At the r2SCAN-D4//ωB97X-D3(BJ) level, the gas-phase dissociative electron attachment e⁻ + Mo(dmae)2 → Mo(dmae) + dmae⁻ (dmae: 2-dimethylaminoethoxo) (remark: not checked against measurements; a ground state's spin is unsure) shows a 0 K thermochemical threshold energy of 3.12 eV.

At the CCSD(T)//ωB97X-D3(BJ) level, the NCl + Br⁺ + 2e⁻ channel in the electron ionization of gas-phase NClBr (remark: not checked against measurements) shows a 0 K thermochemical threshold energy of 13.08 eV.

At the PBE0-D3(BJ)//ωB97X-D3(BJ) level, the gas-phase electron-impact dissociative ionization e + BH2Br → BH2⁺ + Br + 2e (remark: not checked against measurements) shows a 0 K thermochemical threshold energy of 12.97 eV.

At the B2GP-PLYP-D3(BJ)//ωB97X-D3(BJ) level, the gas-phase ion-pair formation e⁻ + AlMe3(C2H4) → AlMe3⁻ + C2H4⁺ + e⁻ (remark: not checked against measurements) shows a 0 K thermochemical threshold energy of 10.67 eV.

At the PBE0-D3(BJ)//ωB97X-D3(BJ) level, the TiF2 + H⁺ + 2e⁻ channel in the electron ionization of gas-phase TiHF2 (remark: not checked against measurements) shows a 0 K thermochemical threshold energy of 16.29 eV.

According to ωB97M-V//ωB97X-D3(BJ), the HCO + O⁺ + 2e⁻ channel in the electron ionization of gas-phase O2CH (parent molecule: the neutral radical of the formato ligand) (remark: not checked against measurements; unsure, as CCSD(T) disagrees) has a 0 K thermochemical threshold energy of 18.06 eV.

At the B2GP-PLYP-D3(BJ)//ωB97X-D3(BJ) level, the gas-phase electron-impact dissociative ionization e + HfBr3 → HfBr2⁺ + Br + 2e (remark: not checked against measurements) shows a 0 K thermochemical threshold energy of 11.88 eV.

At the B2GP-PLYP-D3(BJ)//ωB97X-D3(BJ) level, the gas-phase dissociative ionization e⁻ + SeMe(SMe) → SeMe⁺ + SMe + 2 e⁻ (remark: not checked against measurements) shows a 0 K thermochemical threshold energy of 11.15 eV.

At the ωB97M-V//ωB97X-D3(BJ) level, the gas-phase dissociative ionization e⁻ + SiH2FI → SiHFI⁺ + H + 2 e⁻ (remark: not checked against measurements) shows a 0 K thermochemical threshold energy of 11.55 eV.

According to ωB97M-V//ωB97X-D3(BJ), the gas-phase dissociative electron attachment e⁻ + InBrI → InBr⁻ + I (remark: not checked against measurements) has a 0 K thermochemical threshold energy of 0.29 eV.

At the ωB97M-V//ωB97X-D3(BJ) level, the gas-phase dissociative electron attachment e⁻ + NbO(OH)3 → NbO(OH)2⁻ + OH (remark: not checked against measurements) shows a 0 K thermochemical threshold energy of 4.10 eV.

According to CCSD(T)//ωB97X-D3(BJ), the gas-phase ion-pair formation e⁻ + AlMe2(nPr) → AlMe2⁺ + nPr⁻ + e⁻ (remark: not checked against measurements) has a 0 K thermochemical threshold energy of 9.54 eV.

According to B2GP-PLYP-D3(BJ)//ωB97X-D3(BJ), I atom elimination from CoI(CO) upon gas-phase electron capture to leave the Co(CO)⁻ anion (remark: not checked against measurements) has a 0 K thermochemical threshold energy of 2.93 eV.

According to B2GP-PLYP-D3(BJ)//ωB97X-D3(BJ), the electron-induced heterolytic dissociation InH3(AsH3) → InH3⁻ + AsH3⁺ in the gas phase (remark: not checked against measurements) has a 0 K thermochemical threshold energy of 9.56 eV.

According to PBE0-D3(BJ)//ωB97X-D3(BJ), the gas-phase dissociative ionization e⁻ + Ir(OMe)2 → Ir(OMe)⁺ + OCH3 + 2 e⁻ (remark: not checked against measurements; a ground state's spin is unsure) has a 0 K thermochemical threshold energy of 11.65 eV.

At the PBE0-D3(BJ)//ωB97X-D3(BJ) level, the gas-phase ion-pair formation e⁻ + TiMeF → TiMe⁺ + F⁻ + e⁻ (remark: not checked against measurements) shows a 0 K thermochemical threshold energy of 9.45 eV.

At the B2GP-PLYP-D3(BJ)//ωB97X-D3(BJ) level, the SH⁺ + Nb(SH) + 2e⁻ fragmentation channel of gas-phase Nb(SH)2 under electron impact (remark: not checked against measurements) shows a 0 K thermochemical threshold energy of 14.07 eV.

According to PBE0-D3(BJ)//ωB97X-D3(BJ), the gas-phase dissociative ionization e⁻ + TaCl2(OMe) → TaCl(OMe) + Cl⁺ + 2 e⁻ (remark: not checked against measurements; a ground state's spin is unsure) has a 0 K thermochemical threshold energy of 17.72 eV.

At the CCSD(T)//ωB97X-D3(BJ) level, the gas-phase dissociative ionization e⁻ + ReH3 → ReH2⁺ + H + 2 e⁻ (remark: not checked against measurements; a ground state's spin is unsure) shows a 0 K thermochemical threshold energy of 10.15 eV.

At the r2SCAN-D4//ωB97X-D3(BJ) level, the gas-phase electron-impact dissociative ionization e + HC3N → CHCC⁺ + N + 2e (parent molecule: cyanoacetylene) shows a 0 K thermochemical threshold energy of 17.57 eV.

At the ωB97M-V//ωB97X-D3(BJ) level, the TiBr + O⁻ channel of DEA to gaseous TiOBr (remark: not checked against measurements; unsure, as CCSD(T) disagrees) shows a 0 K thermochemical threshold energy of 5.44 eV.

At the ωB97M-V//ωB97X-D3(BJ) level, the gas-phase dissociative ionization e⁻ + AsMe2(NCO) → AsMe2⁺ + NCO + 2 e⁻ (remark: not checked against measurements) shows a 0 K thermochemical threshold energy of 11.25 eV.

At the ωB97M-V//ωB97X-D3(BJ) level, the electron-induced heterolytic dissociation Nb(SiH3)F4 → NbF4⁻ + SiH3⁺ in the gas phase (remark: not checked against measurements) shows a 0 K thermochemical threshold energy of 8.07 eV.

At the ωB97M-V//ωB97X-D3(BJ) level, the gas-phase dissociative ionization e⁻ + GaH2Ph → GaH2 + Ph⁺ + 2 e⁻ (remark: not checked against measurements) shows a 0 K thermochemical threshold energy of 11.79 eV.